Computed values

Formula & Case & Method & Remark & Initial-state Zn 1s binding-energy shift (relative to its element's mean in the defect-free film) [eV] & Initial-state Zn 1s binding-energy shift (relative to the same atom without the defect) [eV] \\
\hline
melt-quenched amorphous InGaZnO4 (quench rate 3 K/ps) & Zn atom (bonded to 4 O; 2.74 Å from the defect) at an O vacancy (charge +2; the missing O was bonded to 1 In, 1 Ga and 1 Zn; nearest metals Ga at 2.2 Å, In at 2.3 Å, Zn at 2.3 Å, Zn at 2.7 Å and Zn at 3.2 Å) & r2SCAN & not checked against measurements; a learned potential made the glass; without the cell's charged background, about 0.2 eV higher per unit of positive charge; with the core hole its sign may differ & -0.09 & -0.17 \\